Al2AsSb (space group No. 160), (11-20)-oriented surface, 12.7 Å slab; GGA-PBE; E_surf 0.55 J/m²
rhombohedral Ni3S2, (10-11)-oriented surface, 4.1 Å slab; GGA-PBE; E_surf 0.72 J/m²
Pb3CdTe4 (space group No. 12), (1 0 0)-oriented surface, 14.6 Å slab; r2SCAN meta-GGA (remark: doubtful: it includes the strain energy of another functional's geometry); E_surf 0.35 J/m²
CoSi2 (space group No. 164), (11-20)-oriented surface, 7.0 Å slab; GGA-PBE; E_surf 1.38 J/m²
NiAs-type SnCu (space group No. 194), (10-10)-oriented surface, 3.6 Å slab; PBE+D3(BJ); E_surf 0.99 J/m²
HfPtSi (space group No. 62), (0 0 1)-oriented surface, 11.3 Å slab; GGA-PBEsol; E_surf 2.62 J/m²
Ir4ZnAlB4 (space group No. 12), (1 1 0)-oriented surface, 8.5 Å slab; GGA-PBEsol; E_surf 2.67 J/m²
RbF (space group No. 225), (0 0 1)-oriented surface, 10.9 Å slab; DFT-LDA; E_surf 0.23 J/m²